Simulation summary

With PBEsol, we obtain for In-site P (PIn) in corundum-type In2O3 (1/16 substitution) a substitution energy E_sub of 1.61 eV.
With HSE06, we obtain for Co substituting for Ti in Ti2AlN (P63/mmc) (1 in 16) a substitution energy E_sub of 2.28 eV.
Calculations on In-site Ge (GeIn) in HfIn2 (P4/mmm, no. 123) (1/16 substitution) with HSE06 yield a substitution energy E_sub of -0.24 eV.
With optB86b-vdW, we obtain for Si-site As (AsSi) (next to 5 Ni, 2 Pd and 2 Pt) in PtPd2Ni5Si4 (Pm, no. 6) (1/8 substitution) (remark: doubtful: it includes the strain energy of another functional's geometry) a substitution energy E_sub of 1.09 eV.